otherwise H-covered Si(001)-2×1, gain peak (mostly the Si-H stretch of SiH2 bonded to C and Cl) in the infrared difference spectrum (after less before, reacting groups only, field normal to the surface, 20 cm-1 line width) of the step SiH2Cl2(g) → SiH2Cl* + Cl* (at the two atoms of one dimer (bare Si and bare C)), 2.4 nm² cell by r2SCAN+rVV10 (remark: not checked against measurements; this method's intensities are noisy on Si and Ge, and weak ones by twofold or more; the product may have lower forms) => gain in integrated IR intensity per cell, taken as that of one line of matching height 4.4 km/mol
α-cristobalite SiO2(101) with 4.9 single silanols per nm², gain peak (mostly the Si-O stretch of O bonded to two Si) in the infrared difference spectrum (after less before, reacting groups only, field normal to the surface, 20 cm-1 line width) of the step O-H* + SiH3(NiPr2) → O-SiH3* + HNiPr2, 1.6 nm² cell by r2SCAN+rVV10 (remark: not checked against measurements; the product may have lower forms) => gain in integrated IR intensity per cell, taken as that of one line of matching height 230 km/mol